Computed values

[transition-state theory on r2SCAN+rVV10 (no better than guessing on published processes)] uncovered W(110) vs. NH2/NH-terminated amorphous Si3N4 (4.3 and 4.3 per nm² respectively), initial uptake of tetrakis(tert-butoxo)hafnium after the inhibitor butanal (100 Pa; a full layer wherever it stays), precursor at 10 Pa (remark: this method missed its lab check on sticking probabilities; first steps on ideal surfaces, not a film's selectivity; one patch of a glass that a learned potential made; the slab has a lower form; this approach missed its lab check on selectivity; uptake on W(110) may be too high): log10 of the relative uptake rate on W(110) versus Si3N4 at 150 °C = -30.2, log10 of the relative uptake rate on W(110) versus Si3N4 at 250 °C = -25.3, log10 of the relative uptake rate on W(110) versus Si3N4 at 350 °C = -21.3